Computed values

1. monoclinic PtPdTeSe$_{3}$ (Pc), neutral Se vacancy (V$_{Se}$) (site 1 of 3), 24 atoms/cell: r2SCAN meta-GGA density of states within about 0.4 eV of the Fermi level 0.358 states/eV per atom
2. ScAu4Zn3 (P4/mmm): HISS density of states within about 0.4 eV of the Fermi level 0.279 states/eV per atom
3. cubic Ba$_{2}$NiSbO$_{6}$ (Fm$\bar{3}$m): r2SCAN meta-GGA density of states within about 0.4 eV of the Fermi level 0.183 states/eV per atom, shear modulus (Hill average) 92.61 GPa, Young's modulus (Hill average) 231.2 GPa, elastic constant C11 248.2 GPa, elastic constant C12 105.2 GPa, elastic constant C44 110.1 GPa
4. monoclinic YbH$_{2}$O$_{2}$Cl (P2$_{1}$/m): r2SCAN meta-GGA (remark: doubtful: the average over energy may be far from the value at the Fermi level itself, and can even change the other way) density of states within about 0.4 eV of the Fermi level 2.021 states/eV per atom
5. rhombohedral Al$_{4}$Nb$_{3}$C$_{6}$ (R$\bar{3}$m), Mn at the Nb position (Mn$_{Nb}$) (site 2 of 2), 1 out of 12: r2SCAN meta-GGA density of states within about 0.4 eV of the Fermi level 0.223 states/eV per atom, spin polarisation near the Fermi level 13.45 %, net spin moment of the cell 4.37 μB, largest spin moment on one atom 3.712 μB
6. orthorhombic Ni$_{5}$AlIn$_{2}$ (Cmmm): DFT (PBEsol) density of states within about 0.4 eV of the Fermi level 0.565 states/eV per atom, energy of mixing from Ni5Al3 and Ni5In3 in the Cmmm structure 26.90 meV/atom
7. orthorhombic URuSi (Pnma), Lu at the U position (Lu$_{U}$), 1 out of 8: N12 (remark: doubtful: the cells may be in different spin or electronic states, so their differences needn't come from the stated change) density of states within about 0.4 eV of the Fermi level 1.380 states/eV per atom
8. hexagonal niobium diboride, neutral B vacancy (V$_{B}$), 24 atoms/cell: SCAN density of states within about 0.4 eV of the Fermi level 0.277 states/eV per atom